First-principles data

Crystal & Space group & Case & Functional & Remark & Result & measured \\
\hline
Ni-Pt compound NiPt & R$\bar{3}$m & - & LDA & - & net magnetization 0.5 Bohr magnetons per atom & NiPt (disordered, Fm-3m): saturation moment per atom 0.25 μB (disordered, vibrating sample magnetometer) \\
KCuTiN2 & P-4m2 & +1% (001) biaxial strain & GGA-PBEsol & - & unit-cell edge length a 3.595 angstrom; length of lattice vector c 6.116 angstrom; D$_{calc}$ 3.750 g/cc; average nearest-neighbour interatomic distance 2.175 angstrom; minimum first-shell distance around Cu 2.021 angstrom; largest Cu–ligand distance in the first coordination shell 2.021 angstrom & - \\
ordered WSe$_{0.5}$Te$_{1.5}$ & - & two-dimensional structure, uniaxial strain ε$_{yy}$ = +3%, y in-plane and ⊥ shortest lattice vector & r²SCAN & doubtful & ionization energy 4.8 eV & - \\
lead cadmium sulfide (PbCdS$_{2}$) & R$\bar{3}$m & - & TPSS & - & cell volume per atom 23 A^3/atom & - \\
strontium copper cobalt oxide (Sr$_{2}$CuCoO$_{6}$) & P4/mmm & - & GGA-PBEsol & - & net magnetization 0.3 Bohr magnetons per atom & - \\
thallium tin lead iodide (Tl$_{2}$SnPbI$_{6}$) & P4/mmm & - & GGA-PBE & - & hole effective mass m$_{h}$* harmonically averaged over directions 0.058 m0 & - \\
GaAlNP & P3m1 & (0001) in-plane biaxial strain of -3%, no out-of-plane cell relaxation & PET-OMat-S+D3(BJ) (machine-learned potential) & without LO-TO splitting & maximum zone-center phonon frequency (no LO-TO splitting) 706 cm-1 & - \\
ordered ReS1.5Se0.5 & - & 2D sheet & r²SCAN & - & average nearest-neighbour interatomic distance 2.408 angstrom; geometric thickness (center to center of the outermost atoms) 3.606 angstrom; unit-cell edge length a 3.065 angstrom; lattice parameter b 11.52 angstrom; average distance from the Re site to its 6 nearest neighbors 2.441 angstrom & - \\
W$_{3}$TeO$_{12}$ & Pmm2 & - & GGA-PBEsol & - & D$_{calc}$ 6.585 g/cc; average nearest-neighbour interatomic distance 1.848 angstrom; unit-cell edge length a 5.337 angstrom; lattice parameter b 10.67 angstrom; length of lattice vector c 3.858 angstrom; average distance from the Te site to its 5 nearest neighbors 1.900 angstrom & - \\
copper bismuth oxide (CuBiO$_{2}$) & P4mm & - & vdW-DF-cx & doubtful: it includes the strain energy of another functional's geometry & ΔH$_{f}$ -0.8 eV/atom & - \\
zinc hafnium tantalum oxide (ZnHfTa$_{2}$O$_{8}$) & P2 & - & MACE-MPA-0 (machine-learned potential) & - & lowest zone-center optical phonon frequency (negative if imaginary) 86.35 cm-1 & - \\
AlSbFe$_{2}$O$_{6}$ & R3 & - & GGA-PBEsol & - & maximum atom-resolved spin moment 3.590 μB & - \\